HSE06-D3(BJ)//r2SCAN+rVV10 with a CCSD(T) cluster correction predicts that the etch step (*Si)3Si• + SF4(g) → (*Si)3SiF + SF3(g) (the dangling bond taking F from SF4) on Si(111) with a monolayer of H (one on each outermost Si atom) (1.15 nm² cell) (remark: this method missed its lab check on barriers; its electronic state is in doubt; semilocal DFT tends to lower or remove radicals' barriers) has a reverse barrier (from the adsorbed products) of 2.28 eV.